ZrSi2 (space group Cmcm, orthorhombic), B at a vacancy trap on the Si sublattice, most stable of the nonequivalent Si vacancy sites, B neighboring 2 Si by RPBE on rescaled r2SCAN geometries (remark: not checked against measurements) -> interstitial B–vacancy binding energy without zero-point correction (positive = attractive) 2.89 eV, vacancy trap binding energy for the boron interstitial (attraction positive, r2SCAN ZPVE included) 2.89 eV